Computed values

Task: estimate the r2SCAN+rVV10 result for copper chromium disulfide in #160.
Answer: ρ 4.62 g/cm3, decomposition energy ΔE_d (compound minus competing phases) 14 meV/atom and cohesive energy 4.28 eV/atom

Q: What does r²SCAN give for Al15HfLa15O48Sn in #146?
A: The ρ is 6.64 g/cm3, the decomposition energy ΔE_d (compound minus competing phases) is 33 meV/atom and the cohesive energy is 6.77 eV/atom.

Task: estimate the r²SCAN result for OZr3 in #182.
Answer: ρ 6.71 g/cm3, decomposition energy ΔE_d (compound minus competing phases) 7 meV/atom and N(E_F) 0.68 per eV per atom

Task: estimate the r2SCAN+rVV10 result for AsBaPt2 in #141.
Answer: ρ 9.13 g/cm3, decomposition energy ΔE_d (compound minus competing phases) 76 meV/atom, cohesive energy 5.19 eV/atom and N(E_F) 0.30 per eV per atom